HSE06 run on Co2Pd2Ni5 (C2/m) (remark: doubtful: it includes the strain energy of another functional's geometry) finished: formation energy = -0.1 eV per atom
MACE-MPA-0 (machine-learned potential) run on CaPd4Bi2 (P42/mnm) finished: formation energy = -0.4 eV per atom
r²SCAN+rVV10 run on La5NS4 (I4/mmm) finished: formation energy = -2.3 eV per atom
PBEsol run on NiSe2 (I41/amd) finished: formation energy = -0.3 eV per atom [expt.: NiSe2 (Pa-3): formation enthalpy -26 kcal/mol (298 K)]
SevenNet-0 (machine-learned potential) run on Pd6Al (R-3) finished: formation energy = -0.4 eV per atom
optB88-vdW run on FeIr2Rh (I-4m2) (remark: doubtful: it includes the strain energy of another functional's geometry) finished: formation energy = -0.1 eV per atom
LDA run on MgYScPd3 (I4/mmm) finished: formation energy = -0.8 eV per atom
PBEsol run on CaGa2SnO6 (R-3) finished: formation energy = -2.1 eV per atom
r2SCAN run on La4Cu8Ge2SbP5 (Fmm2) finished: formation energy = -0.7 eV per atom
HSE06 run on TiPt2CuAl2 (P2/m) (remark: doubtful: it includes the strain energy of another functional's geometry) finished: formation energy = -0.6 eV per atom
r2SCAN run on YPt2Cu2 (I4/mmm) finished: formation energy = -0.6 eV per atom
MACE-MPA-0 (machine-learned potential) run on CaMgAuAl (C2/m) finished: formation energy = -0.5 eV per atom